Computed values

According to PBEsol on HSE06 geometries, interstitial C in 3C-SiC in F-43m (3C polytype, charge 0, spin 1, about D2d symmetry, nucleus: C with 1 C at 1.37 Å and 2 Si at 1.78 Å, part of the defect and with the most spin, mean of 2 alike) (remark: not a gapped ground state in this method) has a ¹³C isotropic hyperfine parameter a_iso of 12.4 MHz, a ¹³C anisotropic hyperfine parameter b (A∥ = a + 2b) of 20.9 MHz and a net unpaired spin inside the atomic Voronoi polyhedron of 0.543 electrons.